| Compound | System | Functional | Remark | log10(θ) at adsorption-desorption equilibrium for the intact molecule, 400 °C, reactions ignored |
|---|---|---|---|---|
| amorphous SiO2 with 4.1 OH per 100 Å² of surface | MoO2Cl2 adsorbed on a full inhibitor layer of acetylacetone (enol) (bound by Hacac → C5H7O2* + H*; 0.7 per nm²), 1.45 nm² cell, gas at 10 Pa | transition-state theory on rev-vdW-DF2//r²SCAN+rVV10 | not checked against measurements; one patch of a glass that a learned potential made; the slab has a lower form; with estimated vibrations | -7.3 |